r²SCAN+rVV10 gives the etch step (*O)2SiF2 + PF3(g) → (*O)SiF3 + *OPF2 (PF3 breaking the Si-O back bond; once the site has reacted with 1 HF) on single-silanol-terminated (101) surface of α-cristobalite SiO2 with a hydroxyl density of 4.9 nm⁻² (periodic slab with a lateral area of 1.63 nm²) a length of the newly formed Si–F bond in the product of 1.57 Å and a length of the newly formed O–P bond in the product of 1.62 Å.
r²SCAN+rVV10 predicts that the etch step (*Si)2(*SiH)SiF + HF(g) + NH3(g) → (*Si)2SiF2 + *SiH2 + NH3(g) (HF breaking the Si-Si dimer bond, with NH3 as the proton's relay) on silicon (100)-(2×1) with a single hydrogen on each dimer atom (lateral cell area of 1.18 nm²) has a length of the newly formed Si-F bond in the product of 1.60 Å and a length of the newly formed Si-H bond in the product of 1.48 Å.